Within a learned potential, which relaxed it where DFT didn't, TiNi₂Be₃ (P6/mmm, #191) is found to have a volume, as a learned potential alone relaxes it of 10.36 Å³ per atom, a formation energy, as a learned potential alone relaxes it of -0.362 eV per atom and an energy above rivals, as a learned potential alone relaxes it of 50 meV per atom.

Nb2N3 (P-3m1) was studied in a learned potential, which relaxed it where DFT didn't, where its volume, as a learned potential alone relaxes it equals 11.81 Å³ per atom, its formation energy, as a learned potential alone relaxes it equals -0.707 eV per atom and its energy above rivals, as a learned potential alone relaxes it equals 343 meV per atom.

ScBC (Immm, #71) was studied in a learned potential, which relaxed it where DFT didn't, where its volume, as a learned potential alone relaxes it equals 8.87 Å³ per atom, its formation energy, as a learned potential alone relaxes it equals -0.590 eV per atom and its energy above rivals, as a learned potential alone relaxes it equals 98 meV per atom.

Within a learned potential, which relaxed it where DFT didn't, YIr3BeSi (P-6m2) is found to have a volume, as a learned potential alone relaxes it of 15.10 Å³ per atom, a formation energy, as a learned potential alone relaxes it of -0.840 eV per atom and an energy above rivals, as a learned potential alone relaxes it of 25 meV per atom.

Within a learned potential, which relaxed it where DFT didn't, Mg3NiAl3Si2 (P-62m) is found to have a volume, as a learned potential alone relaxes it of 16.45 Å³ per atom, a formation energy, as a learned potential alone relaxes it of -0.241 eV per atom and an energy above rivals, as a learned potential alone relaxes it of 46 meV per atom.

TiN (P63/mmc) was studied in a learned potential, which relaxed it where DFT didn't, where its volume, as a learned potential alone relaxes it equals 9.52 Å³ per atom, its formation energy, as a learned potential alone relaxes it equals -1.718 eV per atom and its energy above rivals, as a learned potential alone relaxes it equals 78 meV per atom.

Sr₂Mg₂Rh (P2₁/m, #11) was studied in a learned potential, which relaxed it where DFT didn't, where its volume, as a learned potential alone relaxes it equals 30.95 Å³ per atom, its formation energy, as a learned potential alone relaxes it equals -0.240 eV per atom and its energy above rivals, as a learned potential alone relaxes it equals 6 meV per atom.

Within a learned potential, which relaxed it where DFT didn't, ScAsTe (P4/nmm, #129) is found to have a volume, as a learned potential alone relaxes it of 21.59 Å³ per atom, a formation energy, as a learned potential alone relaxes it of -1.102 eV per atom and an energy above rivals, as a learned potential alone relaxes it of 23 meV per atom.

Within a learned potential, which relaxed it where DFT didn't, CsAu (P63/mmc) is found to have a volume, as a learned potential alone relaxes it of 38.53 Å³ per atom, a formation energy, as a learned potential alone relaxes it of -0.195 eV per atom and an energy above rivals, as a learned potential alone relaxes it of -9 meV per atom.

Tl2Te3 (C2/m) was studied in a learned potential, which relaxed it where DFT didn't, where its volume, as a learned potential alone relaxes it equals 33.40 Å³ per atom, its formation energy, as a learned potential alone relaxes it equals -0.110 eV per atom and its energy above rivals, as a learned potential alone relaxes it equals 71 meV per atom.

Li₂BeSi (P6₃/mmc, #194) was studied in a learned potential, which relaxed it where DFT didn't, where its volume, as a learned potential alone relaxes it equals 13.78 Å³ per atom, its formation energy, as a learned potential alone relaxes it equals -0.220 eV per atom and its energy above rivals, as a learned potential alone relaxes it equals -25 meV per atom.

LiAgO₂ (Pnma, #62) was studied in a learned potential, which relaxed it where DFT didn't, where its volume, as a learned potential alone relaxes it equals 11.02 Å³ per atom, its formation energy, as a learned potential alone relaxes it equals -0.778 eV per atom and its energy above rivals, as a learned potential alone relaxes it equals 102 meV per atom.

NaRh4Si6 (P-6m2) was studied in a learned potential, which relaxed it where DFT didn't, where its volume, as a learned potential alone relaxes it equals 14.33 Å³ per atom, its formation energy, as a learned potential alone relaxes it equals -0.507 eV per atom and its energy above rivals, as a learned potential alone relaxes it equals 101 meV per atom.

Within the learned potential PET-MAD, at its own relaxed structure and not DFT's, Li₈O₃ (I4/mmm, #139) is found to have a volume, as a learned potential alone relaxes it of 9.73 Å³ per atom, a formation energy, as a learned potential alone relaxes it of -1.488 eV per atom and an energy above rivals, as a learned potential alone relaxes it of 146 meV per atom.